Simulation summary

HSE06@PBE run on zinc-blende BeS in F-43m finished: theoretical smallest direct gap = 6.842 eV
DFT-LDA run on Pb8S7Se in Fmm2 finished: theoretical smallest direct gap = 0.891 eV